First-principles data

Compound	System	Method	Remark	Result
thiophene adsorbed on bare θ-TaN(0001), ending in Ta	molecular adsorption, coverage 1.12 nm⁻²	r2SCAN+rVV10	the surface is metastable, as it has a lower form; at best metastable, as a reacted form is lower in r2SCAN+rVV10	E_def,surf 0.21 eV; molecular deformation energy on adsorption 4.07 eV; adsorbate-surface interaction energy E_int at the adsorbed geometry -8.41 eV; nonlocal dispersion component of E_ads -0.63 eV
Si(OEt)4 adsorbed on TiN(111), with a full layer of NH in the places of the next N	molecular adsorption, coverage 0.68 nm⁻²	r2SCAN+rVV10	an idealized termination	E_def,surf 0.04 eV; molecular deformation energy on adsorption 0.04 eV; adsorbate-surface interaction energy E_int at the adsorbed geometry -0.93 eV; nonlocal dispersion component of E_ads -0.64 eV
adsorbed AsH3 on Si(111):H with every surface Si site bearing one H	molecular adsorption, coverage 0.87 nm⁻²	r2SCAN+rVV10	-	E_def,surf 0.00 eV; molecular deformation energy on adsorption 0.00 eV; adsorbate-surface interaction energy E_int at the adsorbed geometry -0.13 eV; nonlocal dispersion component of E_ads -0.10 eV; change in vibrational zero-point energy (ZPE) due to adsorption 0.02 eV; maximum adsorbate vibrational wavenumber (harmonic approximation) 2198 cm^-1
SiH3 on beta-Si3N4 (0001) having 6.0 NH2/nm² plus 6.0 NH/nm²	molecular adsorption, coverage 0.67 nm⁻²	r2SCAN+rVV10	-	E_def,surf 0.01 eV; molecular deformation energy on adsorption 0.00 eV; adsorbate-surface interaction energy E_int at the adsorbed geometry -0.25 eV; nonlocal dispersion component of E_ads -0.15 eV; change in vibrational zero-point energy (ZPE) due to adsorption 0.05 eV; maximum adsorbate vibrational wavenumber (harmonic approximation) 2252 cm^-1
Al(NMe2)3 adsorbed on amorphous Al2O3 with 7.2 OH per nm²	molecular adsorption, coverage 0.90 nm⁻²	r2SCAN+rVV10	one small patch, and a learned potential made the glass; the surface is metastable, as it has a lower form; at best metastable, as a reacted form is lower in r2SCAN+rVV10; a bond of the surface opens	E_def,surf 1.60 eV; molecular deformation energy on adsorption 1.91 eV; adsorbate-surface interaction energy E_int at the adsorbed geometry -5.92 eV; nonlocal dispersion component of E_ads -0.61 eV
butanal adsorbed on bare α-MoO3(010)	molecular adsorption, coverage 0.77 nm⁻²	r2SCAN+rVV10	-	E_def,surf 0.08 eV; molecular deformation energy on adsorption 0.06 eV; adsorbate-surface interaction energy E_int at the adsorbed geometry -0.66 eV; nonlocal dispersion component of E_ads -0.28 eV
benzene adsorbed on bare NiSi(010), in the setting Pnma, whose b is the shortest axis	molecular adsorption, coverage 0.89 nm⁻²	r2SCAN+rVV10	the thin slab distorts; the surface is metastable, as it has a lower form	E_def,surf 0.43 eV; molecular deformation energy on adsorption 2.54 eV; adsorbate-surface interaction energy E_int at the adsorbed geometry -4.50 eV; nonlocal dispersion component of E_ads -0.57 eV
acetic acid adsorbed on fluorinated β-Ga2O3(010), with 2.9 terminal F and 8.7 bridging F per nm²	molecular adsorption, coverage 0.73 nm⁻²	r2SCAN+rVV10	the surface is metastable, as it has a lower form	E_def,surf 0.52 eV; molecular deformation energy on adsorption 0.20 eV; adsorbate-surface interaction energy E_int at the adsorbed geometry -2.61 eV; nonlocal dispersion component of E_ads -0.31 eV